- CsScSeS (R3m): HSE06 calculated least direct gap 3.09 eV, calculated band gap with spin-orbit coupling 2.13 eV
- silicon dioxide (SiO₂) (I4̄2d, #122): DD-r2SCANH calculated band gap 10.81 eV [measured: SiO2 (amorphous, fused silica): band gap = 8.9 eV]
- GaAcO₃ (001) (Imma, #74): r²SCAN surface energy 1.42 J/m²
- Ta₄Ni₅O₁₅ (P3̄, #147): HSE06 calculated least direct gap 4.43 eV, density 8.18 g/cm³, energy above competing phases 19 meV/atom
- MgAc₂SiN₄ (P3₁21, #152): r2SCAN+rVV10 energy of formation -1.47 eV per atom
- Rh₃Re₂W (Pmma, #51): r²SCAN root-mean-square Fermi velocity 5.79 10⁵ m/s
- LiCuMgSiS4 (P21): r²SCAN density-of-states mass of the electrons 0.80 mₑ, density-of-states mass of the holes 3.71 mₑ, electrons' least distance to the next band, among the states near their edge 0.13 eV, electron mass in the lightest direction 0.37 mₑ, electron mass in the heaviest direction 0.86 mₑ, distance from the electrons' edge to the other spin's 0.00 eV
- gamma′-AlCu₃ (001): r²SCAN work function 4.77 eV
- MoLaO₄ (P2₁/c, #14): r2SCAN+U energy of formation -2.85 eV per atom
- Mo₂CrSc₂O₁₂ (Fmm2, #42): r2SCAN+rVV10 bulk modulus 32 GPa
- B₂SO₆ (001) (Ibam, #72): r2SCAN+rVV10 ionization potential 7.71 eV
- Hg₂AuRh₂Mn₃ (Pmm2, #25): r²SCAN volume 17.0 Å³ per atom